First-principles data

With rev-vdW-DF2, we obtain for cyclo[CH2CH2CH2CH2CH2CH2CHCH]* on Cu(111) a minimum bond length from adsorbed-species carbon to surface copper of 2.38 Å and a longest C-C bond length in the adsorbate of 1.54 Å.